DFT results

formula	system	theory	remark	initial-state O 1s binding-energy shift (relative to its element's mean in the defect-free film) [eV]	initial-state O 1s binding-energy shift (relative to the same atom without the defect) [eV]
non-crystalline InGaZnO$_{4}$ formed by cooling at 3 kelvin per picosecond	O atom (bonded to 1 In and 2 Ga; 3.15 Å from the defect) at an O vacancy holding one H (charge +1; as H on metal; the missing O was bonded to 2 Ga and 1 Zn; nearest metals Ga at 1.7 Å, Zn at 1.8 Å, Ga at 2.1 Å, Zn at 3.6 Å and In at 3.6 Å)	r²SCAN	not checked against measurements; a learned potential made the glass; includes a lasting rearrangement of the glass; without the cell's charged background, about 0.2 eV higher per unit of positive charge; with the core hole its sign may differ	0.10	-0.01
amorphous In-Zn mixed oxide with a molar In-to-Zn ratio of 1:3	O atom (bonded to 2 In and 2 Zn; 3.47 Å from the defect) at an O vacancy (charge 0; the missing O was bonded to 2 In and 2 Zn; nearest metals Zn at 1.6 Å, Zn at 1.8 Å, In at 1.9 Å, In at 2.8 Å and Zn at 2.9 Å)	r²SCAN	not checked against measurements; a learned potential made the glass; with the core hole its sign may differ	0.39	-0.10